DFT results

In₄P₃Sb [R3m, no. 160] was studied in GFN1-xTB (tight binding), where its cell volume per atom equals 28 Å^3/atom.